First-principles data

* LaNbS3 (space group #62): r2SCAN+rVV10 volume per atom 21.6 Å3/atom